First-principles data

crystal & symmetry & case & theory & density of states within about 0.2 eV of the Fermi level [states/eV per atom] \\
\hline
CdPdAu₆ & I4/mmm & under 6 GPa & HSE06 & 0.270 \\
In₄GaPSb₄ & R3m & - & v2-sregTM & 0.034 \\